Calculated properties

PBEsol run on tetragonal tungstic oxide in #130, neutral V(O) defect (next to 2 W), 32-atom supercell, W-rich conditions (remark: doubtful: the cell, or its vacuum, may be too small for this result) finished: E_form = 1.47 eV
PBEsol run on RbInBr4 in P21/c finished: enthalpy of formation = -1.26 eV/atom
vdW-DF2 run on Mo2Fe in Fmmm, (001) surface, 19.3 Å film finished: magnetic moment per atom = 0.74 μB/atom
PBE run on Mg4TeSe3 in #160, Br(Se) defect (site 1 of 3), biaxially strained by -3% in the ordered crystal's own (0001) plane, 1 out of 12 finished: a-axis length = 4.197 Å, c = 43.99 Å, average distance from the dopant site to its 4 nearest neighbors = 2.784 Å, relative variation of the volume per atom = 1.230 %
PBE run on Ti3Co3GeSi2 in #157, neutral Ge(Si) defect, pure-element reservoirs, 27-atom supercell finished: E_form = 0.55 eV
r2SCAN run on BiScSTe2, freestanding sheet (remark: doubtful) finished: IP = 6.23 eV
PBE run on Mn2Ru3 in #71, (001) surface, film thickness 19.9 Å (remark: not the ground state) finished: N(E) within ~0.2 eV of EF = 1.233 states/eV per atom, DOS spin polarization near EF = 8.39 %, maximum atom-resolved spin moment = 2.098 Bohr magnetons
PBE run on Rh2CdPb3 in #42, (110) surface, film thickness 10.0 Å finished: average nearest-neighbor distance ⟨dNN⟩ = 2.772 Å, vertical distance between the film's topmost and bottommost nuclei = 9.287 Å, minimum distance between any two atoms = 2.712 Å